Computed values

Within transition-state theory with Eckart tunneling on ωB97M-V//ωB97X-D3(BJ), the gas-phase reaction of RhCl(PF3) with H2O giving the oxidative-addition product RhH(OH)Cl(PF3) (remark: this method missed its lab check on rates; needs a change of spin, so may be far slower; may be far slower at low pressure) is found to have a high-pressure-limit log₁₀(reaction efficiency per collision) on the singlet PES at 100 °C of -9.7, a high-pressure-limit log₁₀(reaction efficiency per collision) on the singlet PES at 200 °C of -8.6, a high-pressure-limit log₁₀(reaction efficiency per collision) on the singlet PES at 300 °C of -7.9 and a high-pressure-limit log₁₀(reaction efficiency per collision) on the singlet PES at 400 °C of -7.4.
the gas-phase dissociative electron attachment e⁻ + InMeBr → InBr + CH3⁻ was studied in ωB97M-V//ωB97X-D3(BJ) (remark: not checked against measurements), where its thermochemical threshold at 0 K equals 0.58 eV.
Within optB88-vdW//rev-vdW-DF2, the reaction CH3CH2CH2CH* → CH3CH2CH2C* + H* on Si-terminated ZrSi2(021) (axes c < a < b) (remark: the same calculation in rev-vdW-DF2 missed its lab check) is found to have an ETS − EIS, with the adsorbed reactant as initial state of 0.83 eV.
Within ωB97M-V//ωB97X-D3(BJ), the gas-phase dissociation GaH(OMe)⁺ → GaH + OCH3⁺ (rearranged) (remark: not checked against measurements) is found to have an E_diss at 0 K of 2.32 eV.
an O vacancy near the a-HfO2/monolayer-WS2 interface (3.2 Å into the amorphous HfO2 from interface 1, total charge +1, reaction: H in the O vacancy → the vacancy + H on a nearby anion) was studied in HISS (remark: one path at one site in one model; not checked against measurements), where its barrier for the forward reaction equals 2.64 eV.
Within RPBE + harmonic transition-state theory on rescaled rev-vdW-DF2 geometries and vibrations, N penetration into Al3Sc(111) (Al/Sc termination) (1.1 N atoms/nm², from its most stable site on the surface to that up to 2.15 Å deep) (remark: not checked against measurements) is found to have a log₁₀(k/s⁻¹) at 200 °C of 7.8, a log₁₀(k/s⁻¹) at 300 °C of 8.7 and a log₁₀(k/s⁻¹) at 400 °C of 9.4.
An N atom (bonded to 2 C and Sn; one of 2 alike) of intact adsorbed Sn(NMe2)4 on (0001) face of ruthenium with 25% of its hcp hollows filled by oxygen in a 2×2 superstructure (coverage 0.99 per nm²) was studied in r2SCAN+rVV10 (remark: at best metastable, as a reacted form is lower; a bond of the surface opens), where its r(N-C) equals 1.45 Å, its r(N-Sn) equals 2.07 Å and its z − z(top heavy atom of the adsorbate-free surface) equals 2.9 Å.
Within rev-vdW-DF2, a two-quintuple-layer α-In2Se3 slab (tetrahedral sides adjoining the van der Waals gap) during interlayer slip from AcBbA-BcCaB to AcBbA-CaAbC (under a vertical pressure of 0.5 GPa, sites lettered from the bottom, anions in capitals) (remark: not checked against measurements; a layer's own planes slip at some shifts, so it may keep its form only by symmetry; sensitive to the choice of valence shells) is found to have a maximum interlayer shear stress of 405 MPa.
Within HISS, oxygen vacancy with 2 incorporated hydrogen atoms near the interface of amorphous HfO2 on amorphous In2O3 (0.6 Å into the amorphous In2O3 from interface 1) (remark: one site in one model; a metastable level in HSE06; the passivant doesn't stay bonded at the defect; the same calculation in HSE06 missed its lab check) is found to have an ε(+3/+2) − E_VBM, a-In2O3 of 1.77 eV.
An O atom (bonded to 3 In and 1 Zn; 3.41 Å from the defect) at an O vacancy (charge 0; the missing O was bonded to 4 In; nearest metals In at 1.7 Å, In at 1.9 Å, In at 2.1 Å, In at 2.6 Å and Zn at 3.2 Å) in amorphous phase of In-Ga-Zn-O with 5:1:3 cation stoichiometry was studied in HSE06 on r2SCAN geometries (remark: such values missed their lab check; a learned potential made the glass; it may ionize in a larger cell), where its ¹⁷O quadrupole coupling constant (C_Q) equals -2.19 MHz.
A gain peak (mostly the rock of CH3 bonded to N) in the infrared difference spectrum (after less before, reacting groups only, field normal to the surface, 20 cm-1 line width) of the step O-H* + Hf(NEtMe)4 → O-Hf(NEtMe)3* + HNEtMe on amorphous SiO2 with 4.1 OH per nm² (1.5 nm² cell) was studied in r2SCAN+rVV10 (remark: not checked against measurements; one small patch, and a learned potential made the glass; the product may have lower forms), where its increase in IIR per cell, reported as one line of the same peak amplitude equals 26 km/mol.
A Ga atom (neighbours O at 1.80, 1.83, 1.86 and 1.87 Å; nearest metal Zn at 2.92 Å; 2.41 Å from the defect) at interstitial H (charge +1; as a hydroxyl; nearest metals Ga at 2.4 Å, In at 2.7 Å, Ga at 2.8 Å, Zn at 2.9 Å and Ga at 2.9 Å) in amorphous InGaZnO4 with a low mass density of 5.53 g cm⁻³ was studied in LAK ΔSCF on r2SCAN geometries (remark: not checked against measurements; a learned potential made the glass; without the cell's charged background, about 0.2 eV higher per unit of positive charge), where its Ga 2p binding energy relative to the average for gallium in the defect-free film equals 0.33 eV.
substitutional N on the O site in amorphous Ga-Zn-O (Ga:Zn = 5:1) (at an O site originally bonded to Ga at 1.79 Å, Ga at 1.88 Å, Ga at 1.91 Å) was studied in DFT-HSE06 (remark: a learned potential made the glass; not checked against measurements, and a related check on crystals missed; one site in one model), where its reaction energy for filling the oxygen vacancy with ½N2 (charge state 0 → -1, Fermi level at the CBM, negative if favorable) equals -0.30 eV.
the aqueous cleavage of the Si-O bond of Si(OH)3-OH by HF2⁻ with NH4⁺ (3 further explicit waters, etchant at 1 mol/L, its parts already together, associative path) was studied in ωB97M-V/SMD//B3LYP-D4 (remark: this method missed its lab check; the change with temperature is unreliable), where its Gibbs free energy of activation ΔG‡ at 80 °C for the greatest climb from the reactants or any previously reached minimum equals 59.5 kJ mol⁻¹ and its per-bond log10 TST rate (rate in s⁻¹) for 1 M preassociated etchant at T = 80 °C equals 4.1.
Within HSE06 on r2SCAN geometries, an In atom (bonded to 6 O at 2.11 to 2.26 Å) in amorphous In-Ga-Zn oxide (In:Ga:Zn = 2:1:2) (defect-free, quenched sample 4) (remark: such values missed their lab check, which had only other elements; a learned potential made the glass) is found to have a ¹¹⁵In C_Q of -57 MHz.
Within rev-vdW-DF2//r2SCAN+rVV10, an inhibitor layer of aniline (bound by aniline + OH* → C6H6N* + H2O) on native cobalt oxide, modelled as wurtzite CoO(0001) with 5.7 bridging OH/nm² (1.40 nm² cell) (remark: r2SCAN+rVV10 missed its lab check on layers' densities and losses; this method nearly closes the oxide's gap) is found to have a ΔE per molecule added, θ = 0 → 0.7 nm⁻² of -0.12 eV, a ΔE per molecule added, θ = 0.7 → 1.4 nm⁻² of -0.11 eV, a ΔE per molecule added, θ = 1.4 → 2.1 nm⁻² of -0.11 eV, a ΔE per molecule added, θ = 2.1 → 2.8 nm⁻² of -0.15 eV, a ΔE per molecule added, θ = 2.8 → 3.6 nm⁻² of 0.06 eV and a ΔE per molecule added, θ = 3.6 → 4.3 nm⁻² of 0.39 eV.
Within DFT-HSE06, Au at an interstitial site in Si (charge 0, spin 1/2, about Td symmetry, nucleus: Si with 4 Si at 2.35 to 2.44 Å and 1 Au at 2.77 Å, 2.77 Å from the atom with the most spin, mean of 6 alike) (remark: this charge is never the stable one; probably depends on the cell's size; the isotropic part lacks core polarization) is found to have a ²⁹Si A-tensor principal component of least magnitude of -22.4 MHz, a middle principal silicon-29 HFC value by magnitude of -22.9 MHz and a ²⁹Si HF tensor principal value Aii (largest in magnitude) of -22.9 MHz.
Within DFT-r2SCAN, Pca2₁ ZrO2 with 6.25% Y on cation sites, compensated by vacancies on 1.56% of O sites ((001) film at -3% biaxial strain, one quasi-random Zr30Y2O63 cell, single domain, axis 1 the long one and 3 along the polarization as counted from fluorite) (remark: not checked against measurements; functionals disagree widely) is found to have a piezoelectric constant e33 of -0.34 C/m2.
Within DD-PBE0 on HSE06 geometries, Ti on Hf's site next to a vacancy of O in monoclinic HfO2 in P21/c (charge -2, spin 1, on the O site with 4 Hf at a mean 2.20 Å, about C1 symmetry) is found to have a net unpaired spin on all hafnium atoms combined of 0.13 electrons, a net unpaired spin on all oxygen atoms combined of 0.27 electrons and a net unpaired spin on all titanium atoms combined of 1.59 electrons.
Within scalar-relativistic PBE0, a neutral K atom interacting with a neutral Ge atom in vacuum (lowest electronic state found, classical scattering by the repulsive part of the potential, by centre-of-mass energy) (remark: not checked against measurements) is found to have a momentum-transfer cross section at 100 eV of 3.82 Å², a momentum-transfer cross section at 300 eV of 2.18 Å², a momentum-transfer cross section at 1000 eV of 1.08 Å² and a momentum-transfer cross section at 3000 eV of 0.530 Å².
wurtzite ZnO alloyed with Mg at 66.7% of the cation sites ((0001) film at -3% biaxial strain, one quasi-random Mg32Zn16O48 cell, single domain) was studied in r2SCAN+rVV10 (remark: not checked against measurements), where its stiffness tensor element c11 equals 220 GPa, its stiffness tensor element c12 equals 129 GPa, its stiffness tensor element c13 equals 107 GPa, its stiffness tensor element c33 equals 240 GPa and its stiffness tensor element c44 equals 39 GPa.
Li3Pb in Fm-3m, No. 225 was studied in PBEsol + Boltzmann transport with electron-phonon scattering (remark: the same calculation in r2SCAN missed its lab check on Hall coefficients for a constant mean free path), where its ordinary Hall coefficient for ωcτ ≪ 1 at 295 K (RH < 0 for electrons) equals 3.30 ×10⁻¹⁰ m³/C and its lattice-scattering-limited Hall mobility at 295 K equals 22 cm² V⁻¹ s⁻¹.
(111) cleavage of BaF2 in Fm-3m, No. 225 (fluorite-type structure, cut between atomic planes 1.79 Å apart, with F outermost on both sides) was studied in DFT-r2SCAN (remark: on a k-mesh that may miss the band edges), where its theoretical band gap at a rigid opening of 0.15 Å equals 7.34 eV, its theoretical band gap at a rigid opening of 0.3 Å equals 7.25 eV, its theoretical band gap at a rigid opening of 0.45 Å equals 7.16 eV, its theoretical band gap at a rigid opening of 0.6 Å equals 7.08 eV, its theoretical band gap at a rigid opening of 0.8 Å equals 6.99 eV and its theoretical band gap at a rigid opening of 1.05 Å equals 6.89 eV.
Within DD-r2SCAN, a substitutional S impurity at the Si site in zinc-blende Si0.5Ge0.5 (an ordered alloy, in its lowest form at each charge) (remark: not checked against measurements) is found to have a trap level Et − Ev (+1/0) of 0.68 eV, a rate of change with pressure of ET − EV for the (+1/0) level of 0 meV/GPa and a d(EC − ET)/dp, +1/0 level of -16 meV/GPa.
Within PBE0-D3(BJ)//ωB97X-D3(BJ), the gas-phase dissociation TeHMe → TeMe + H (remark: not checked against measurements) is found to have a bond cleavage energy at 0 K of 2.62 eV.
Within harmonic transition-state theory on r2SCAN+rVV10//rev-vdW-DF2, the reaction Sc(acac)* → Sc(CH3C(O)CHC(CH2)O)* + H* on Sc/Si-terminated ScSi(010) (axes c < a < b) (acac: acetylacetonate) (remark: the same calculation in rev-vdW-DF2 missed its lab check on barriers; the program warned about an electronic state; the barrier may be too low, as DFT didn't follow the whole path) is found to have a lg(k_fwd/s⁻¹) at 200 °C of 4.3, a lg(k_fwd/s⁻¹) at 300 °C of 5.7, a lg(k_fwd/s⁻¹) at 400 °C of 6.8 and a log10 kb (s⁻¹ per site, unit coverages) at 300 °C of 7.6.
Within PBE0-D3(BJ)/SMD//B3LYP-D4, the aqueous cleavage of the Si-O bond of Si(OSiH3)F2-OSiH3 (a cluster model of SiO2) by two HF (3 further explicit waters, etchant at 1 mol/L, its parts already together, an alternative to the lowest path found, associative path) (remark: this method missed its lab check) is found to have a Gibbs free energy of activation ΔG‡ at 25 °C for the greatest climb from the reactants or any previously reached minimum of 60.1 kJ mol⁻¹.
A vacancy of La in rhombohedral LaAlO3 in R-3c (in its lowest form at each charge) was studied in DFT-HSE06 (remark: rough, as the host's stress is far from linear; not checked against measurements), where its ΔEf (q = -3, EF = E_VBM) at a hydrostatic volume change ΔV/V0 = -1.5% equals -3 meV, its ΔEf (q = -3, EF = E_VBM) at a hydrostatic volume change ΔV/V0 = +1.5% equals -4 meV, its formation energy at +2% (001) biaxial strain relative to the unstrained crystal, charge state -3, Fermi level at the valence band maximum equals -206 meV, its strain-induced shift in formation energy for the lowest-energy defect orientation, uniaxial stress along [100], -1% strain, q = -3, EF = E_VBM equals -245 meV and its strain-induced shift in formation energy for the lowest-energy defect orientation, uniaxial stress along [100], +1% strain, q = -3, EF = E_VBM equals -86 meV.
interstitial H near the interface of monoclinic HfO2(001) on amorphous SiO2 (3.4 Å into the amorphous SiO2 from interface 2, bonded to 1 O at charge +1, bonded to 1 Si at charge -1) was studied in DFT-HSE06 (remark: one site in one model; its depth differs with its charge; this method missed its lab check; includes rebonding), where its mass-weighted distortion ΔQ (+1/-1) equals 12.3 amu^½ Å.
Within ωB97M-V//ωB97X-D3(BJ), the gas-phase silylation TiI4 + SiH2Cl2 → Ti(SiHCl2)I3 + HI is found to have an Eckart tunneling coefficient of the highest-lying transition state at 100 °C of 1.1, an Eckart tunneling coefficient of the highest-lying transition state at 200 °C of 1.1, an Eckart tunneling coefficient of the highest-lying transition state at 300 °C of 1.1 and an Eckart tunneling coefficient of the highest-lying transition state at 400 °C of 1.
wurtzite Al0.83Sc0.17N with Ga on 8.33% of the cation sites (stress-free, one quasi-random Al36Sc8Ga4N48 cell) was studied in DFT-HSE06, where its piezoelectrically stiffened longitudinal sound velocity along the c axis equals 9.56 km/s.
Within DFT-PBEsol, a stack of monoclinic HfO2(010) between W(110) electrodes with 5.6 more O per nm² (interface 1) (remark: one small model of the interface; the same calculation in HSE06 failed its lab check) is found to have a conduction band offset between the metal Fermi level and the oxide, E_CBM − EF of 0.84 eV.